Calculated properties

Q: What does r2SCAN+rVV10 give for SiCl2 adsorbed on Si(100)-(2×1), with one H on each dimer atom (coverage 0.85 per nm², intact) (remark: at best metastable, as a reacted form is lower in r2SCAN+rVV10)?
A: The slab deformation energy is 0.04 eV, the molecular deformation energy on adsorption is 0.01 eV, the interaction energy (E_int) of the distorted fragments, adsorbate and surface is -0.68 eV, the nonlocal dispersion contribution to the adsorption energy is -0.32 eV, the ΔZPE_ads is 0.03 eV and the highest harmonic vibrational frequency of the adsorbate is 477 1/cm.

Task: estimate the r2SCAN+rVV10 result for COS adsorbed on Ir(111), with a quarter layer of O in fcc hollows (2×2) (coverage 0.98 per nm², intact) (remark: at best metastable, as a reacted form is lower in r2SCAN+rVV10).
Answer: slab deformation energy 0.24 eV, molecular deformation energy on adsorption 2.12 eV, interaction energy (E_int) of the distorted fragments, adsorbate and surface -3.51 eV, nonlocal dispersion contribution to the adsorption energy -0.38 eV, ΔZPE_ads 0.01 eV and highest harmonic vibrational frequency of the adsorbate 1763 1/cm

Q: What does r2SCAN+rVV10 give for HNMe2 adsorbed on AlN(0001), with NH2 on three in four of the top Al atoms and NH3 on the rest (molecular adsorption, coverage 1.00 nm⁻²) (remark: the slab has an unscreened polarization field)?
A: The slab deformation energy is 0.06 eV, the molecular deformation energy on adsorption is 0.00 eV, the interaction energy (E_int) of the distorted fragments, adsorbate and surface is -0.54 eV and the nonlocal dispersion contribution to the adsorption energy is -0.22 eV.

Task: estimate the r2SCAN+rVV10 result for CoCp(CO)2 adsorbed on Si0.5Ge0.5(100)-(2×1), with one H on each dimer atom (molecular adsorption, coverage 0.82 nm⁻²) (remark: one random arrangement of the alloy).
Answer: slab deformation energy 0.01 eV, molecular deformation energy on adsorption 0.00 eV, interaction energy (E_int) of the distorted fragments, adsorbate and surface -0.45 eV and nonlocal dispersion contribution to the adsorption energy -0.34 eV

Task: estimate the r2SCAN+rVV10 result for Pt(MeCp)Me3 adsorbed on bare θ-TaN(0001), ending in Ta (molecular adsorption, coverage 1.12 nm⁻²) (remark: partly dissociated, with a bond stretched by over 18%; the surface is metastable, as it has a lower form; at best metastable, as a reacted form is lower in r2SCAN+rVV10).
Answer: slab deformation energy 0.15 eV, molecular deformation energy on adsorption 6.18 eV, interaction energy (E_int) of the distorted fragments, adsorbate and surface -9.67 eV and nonlocal dispersion contribution to the adsorption energy -0.90 eV

Task: estimate the r2SCAN+rVV10 result for ZrCp(NMe2)3 adsorbed on hydroxylated bixbyite Y2O3(111), with 3.1 bridging OH per nm² (molecular adsorption, coverage 0.52 nm⁻²).
Answer: slab deformation energy 0.87 eV, molecular deformation energy on adsorption 1.77 eV, interaction energy (E_int) of the distorted fragments, adsorbate and surface -4.58 eV and nonlocal dispersion contribution to the adsorption energy -0.98 eV

Task: estimate the r2SCAN+rVV10 result for SiMe4 adsorbed on bare CoSi2(111), ending in a Si-Co-Si trilayer (molecular adsorption, coverage 0.91 nm⁻²).
Answer: slab deformation energy 0.00 eV, molecular deformation energy on adsorption 0.00 eV, interaction energy (E_int) of the distorted fragments, adsorbate and surface -0.38 eV and nonlocal dispersion contribution to the adsorption energy -0.30 eV

Task: estimate the r2SCAN+rVV10 result for Si2H6/fluorinated m-HfO2(-111) (18.3 F nm⁻²) (molecular adsorption, coverage 0.76 nm⁻²) (remark: the surface is metastable, as it has a lower form).
Answer: slab deformation energy 0.15 eV, molecular deformation energy on adsorption 0.05 eV, interaction energy (E_int) of the distorted fragments, adsorbate and surface -0.63 eV and nonlocal dispersion contribution to the adsorption energy -0.30 eV

Q: What does r2SCAN+rVV10 give for the N adatom on GaN(0001) with 0.75 ML OH and 0.25 ML H2O (per top-layer Ga atom) (0.95/nm² coverage) (remark: the slab has an unscreened polarization field; the surface is metastable, as it has a lower form; at best metastable, as a reacted form is lower in r2SCAN+rVV10; a bond of the surface opens)?
A: The slab deformation energy is 3.52 eV, the interaction energy (E_int) of the distorted fragments, adsorbate and surface is -4.59 eV, the nonlocal dispersion contribution to the adsorption energy is -0.12 eV, the ΔZPE_ads is 0.12 eV and the highest harmonic vibrational frequency of the adsorbate is 1200 1/cm.

Task: estimate the r2SCAN+rVV10 result for NO adsorbed on TiN(111) with a full monolayer of NH at the next N lattice sites (molecular adsorption, coverage 1.08 nm⁻²) (remark: an idealized termination; a bond of the surface opens).
Answer: slab deformation energy 3.18 eV, molecular deformation energy on adsorption 1.16 eV, interaction energy (E_int) of the distorted fragments, adsorbate and surface -4.79 eV, nonlocal dispersion contribution to the adsorption energy -0.01 eV, ΔZPE_ads 0.03 eV and highest harmonic vibrational frequency of the adsorbate 1135 1/cm

Task: estimate the r2SCAN+rVV10 result for AlEt3 adsorbed on α-cristobalite SiO2(101) with 4.9 Si-CH3 per nm² (molecular adsorption, coverage 0.61 nm⁻²).
Answer: slab deformation energy 0.03 eV, molecular deformation energy on adsorption 0.03 eV, interaction energy (E_int) of the distorted fragments, adsorbate and surface -0.65 eV and nonlocal dispersion contribution to the adsorption energy -0.38 eV

Task: estimate the r2SCAN+rVV10 result for AlMeCl2 adsorbed on bare anatase TiO2(101) (molecular adsorption, coverage 0.86 nm⁻²).
Answer: slab deformation energy 0.94 eV, molecular deformation energy on adsorption 0.92 eV, interaction energy (E_int) of the distorted fragments, adsorbate and surface -4.45 eV and nonlocal dispersion contribution to the adsorption energy -0.40 eV

Task: estimate the r2SCAN+rVV10 result for SiH2Cl2 on an isolated monolayer of WS2 (molecular adsorption, coverage 0.72 nm⁻²).
Answer: slab deformation energy 0.00 eV, molecular deformation energy on adsorption 0.00 eV, interaction energy (E_int) of the distorted fragments, adsorbate and surface -0.32 eV, nonlocal dispersion contribution to the adsorption energy -0.24 eV, ΔZPE_ads 0.01 eV and highest harmonic vibrational frequency of the adsorbate 2275 1/cm

Task: estimate the r2SCAN+rVV10 result for HNEt2 adsorbed on amorphous Al2O3 with 7.2 OH per nm² (molecular adsorption, coverage 0.90 nm⁻²) (remark: one small patch, and a learned potential made the glass; the surface is metastable, as it has a lower form).
Answer: slab deformation energy 0.66 eV, molecular deformation energy on adsorption 0.17 eV, interaction energy (E_int) of the distorted fragments, adsorbate and surface -2.29 eV and nonlocal dispersion contribution to the adsorption energy -0.42 eV

Q: What does r2SCAN+rVV10 give for SiHCl3 on an isolated monolayer of MoS2 (molecular adsorption, coverage 0.72 nm⁻²)?
A: The slab deformation energy is 0.00 eV, the molecular deformation energy on adsorption is 0.00 eV, the interaction energy (E_int) of the distorted fragments, adsorbate and surface is -0.36 eV, the nonlocal dispersion contribution to the adsorption energy is -0.29 eV, the ΔZPE_ads is 0.01 eV and the highest harmonic vibrational frequency of the adsorbate is 2299 1/cm.

Q: What does r2SCAN+rVV10 give for SOCl2 adsorbed on Ru(0001), with a full layer of H in fcc hollows (coverage 0.99 per nm², intact)?
A: The slab deformation energy is 0.01 eV, the molecular deformation energy on adsorption is 0.00 eV, the interaction energy (E_int) of the distorted fragments, adsorbate and surface is -0.41 eV, the nonlocal dispersion contribution to the adsorption energy is -0.31 eV, the ΔZPE_ads is 0.01 eV and the highest harmonic vibrational frequency of the adsorbate is 1262 1/cm.

Q: What does r2SCAN+rVV10 give for hexafluorobutadiene adsorbed on hydroxylated hexagonal La2O3(0001), with 10.0 OH per nm² (molecular adsorption, coverage 0.83 nm⁻²) (remark: one of several forms of this termination; the surface is metastable, as it has a lower form; a bond of the surface opens)?
A: The slab deformation energy is 2.82 eV, the molecular deformation energy on adsorption is 4.33 eV, the interaction energy (E_int) of the distorted fragments, adsorbate and surface is -8.87 eV and the nonlocal dispersion contribution to the adsorption energy is -0.45 eV.

Q: What does r2SCAN+rVV10 give for Hf(NEtMe)4 adsorbed on β-Si3N4(0001) with 6.0 NH2 and 6.0 NH per nm² (molecular adsorption, coverage 0.67 nm⁻²)?
A: The slab deformation energy is 0.02 eV, the molecular deformation energy on adsorption is 0.19 eV, the interaction energy (E_int) of the distorted fragments, adsorbate and surface is -1.09 eV and the nonlocal dispersion contribution to the adsorption energy is -0.70 eV.

Task: estimate the r2SCAN+rVV10 result for OH on fluorinated cubic bixbyite In2O3(111) with F_br at 3.4 nm⁻² (molecular adsorption, coverage 0.56 nm⁻²).
Answer: slab deformation energy 0.42 eV, molecular deformation energy on adsorption 0.00 eV, interaction energy (E_int) of the distorted fragments, adsorbate and surface -1.72 eV, nonlocal dispersion contribution to the adsorption energy -0.13 eV, ΔZPE_ads 0.12 eV and highest harmonic vibrational frequency of the adsorbate 3701 1/cm

Task: estimate the r2SCAN+rVV10 result for AlMe2Cl adsorbed on Ge(100)-(2×1), with one OH and one H on each dimer, and every OH on the same side of the row (coverage 0.78 per nm², intact).
Answer: slab deformation energy 0.24 eV, molecular deformation energy on adsorption 0.45 eV, interaction energy (E_int) of the distorted fragments, adsorbate and surface -2.61 eV and nonlocal dispersion contribution to the adsorption energy -0.34 eV

Q: What does r2SCAN+rVV10 give for GeH4 adsorbed on a free monolayer of WSe2 (coverage 0.66 per nm², intact)?
A: The slab deformation energy is 0.00 eV, the molecular deformation energy on adsorption is 0.00 eV, the interaction energy (E_int) of the distorted fragments, adsorbate and surface is -0.19 eV, the nonlocal dispersion contribution to the adsorption energy is -0.14 eV, the ΔZPE_ads is 0.02 eV and the highest harmonic vibrational frequency of the adsorbate is 2164 1/cm.

Task: estimate the r2SCAN+rVV10 result for NEt3 adsorbed on bare α-MoO3(010) (molecular adsorption, coverage 0.77 nm⁻²) (remark: the gap nearly closes, so it's sensitive to the cell and method).
Answer: slab deformation energy 0.10 eV, molecular deformation energy on adsorption 0.29 eV, interaction energy (E_int) of the distorted fragments, adsorbate and surface -1.18 eV and nonlocal dispersion contribution to the adsorption energy -0.33 eV

Q: What does r2SCAN+rVV10 give for bis(N,N'-diisopropylacetamidinato)nickel adsorbed on bare Cu(111) (coverage 0.67 per nm², intact)?
A: The slab deformation energy is 0.34 eV, the molecular deformation energy on adsorption is 1.64 eV, the interaction energy (E_int) of the distorted fragments, adsorbate and surface is -4.17 eV and the nonlocal dispersion contribution to the adsorption energy is -1.63 eV.

Task: estimate the r2SCAN+rVV10 result for Ta(NtBu)(NEt2)3 adsorbed on hydroxylated monoclinic ZrO2(-111), with 4.5 bridging OH per nm² (molecular adsorption, coverage 0.56 nm⁻²).
Answer: slab deformation energy 0.23 eV, molecular deformation energy on adsorption 0.13 eV, interaction energy (E_int) of the distorted fragments, adsorbate and surface -1.85 eV and nonlocal dispersion contribution to the adsorption energy -1.10 eV

Task: estimate the r2SCAN+rVV10 result for aniline adsorbed on amorphous InGaZnO4 with 6.9 OH per nm² (molecular adsorption, coverage 0.86 nm⁻²) (remark: one small patch, and a learned potential made the glass; the surface is metastable, as it has a lower form).
Answer: slab deformation energy 0.38 eV, molecular deformation energy on adsorption 0.04 eV, interaction energy (E_int) of the distorted fragments, adsorbate and surface -1.70 eV and nonlocal dispersion contribution to the adsorption energy -0.47 eV

Q: What does r2SCAN+rVV10 give for Hf(OtBu)4 adsorbed on W(110), with half a layer of O in threefold hollows (2×1) (molecular adsorption, coverage 0.59 nm⁻²) (remark: at best metastable, as a reacted form is lower in r2SCAN+rVV10)?
A: The slab deformation energy is 0.66 eV, the molecular deformation energy on adsorption is 2.23 eV, the interaction energy (E_int) of the distorted fragments, adsorbate and surface is -4.29 eV and the nonlocal dispersion contribution to the adsorption energy is -1.65 eV.